Simulation summary

When the Mg(Sc) defect in cubic scandium oxide (space group Ia3̄) (on the 24d site with 6 O neighbours at a mean 2.12 Å) is calculated with HSE06 hybrid DFT (remark: this charge state isn't settled), the distance from the Mg atom to its nearest neighbour, O (charge +3) is 2.02 Å and the displacement of the Mg atom from the lattice site (charge +3) is 0.20 Å.